First-principles data

Bi3O4 in I4/mmm | r2SCAN+rVV10 | net magnetization 0.00 μB per atom
FePd3Si2 in P21/m | r2SCAN (remark: the magnetic order is undecided) | net magnetization 0.00 μB per atom